{"formula": "cristobalite-type GeO₂", "sg": "P4₁2₁2", "case": "O vacancy", "xc": "r²SCAN with HSE06 band edges", "charge-state transition level (2+/0) referenced to the VBM [eV]": 1.78, "charge-state transition level (2+/0) under the CBM [eV]": 3.67, "charge-state transition level (0/-) referenced to the VBM [eV]": 5.36, "charge-state transition level (0/-) under the CBM [eV]": 0.09}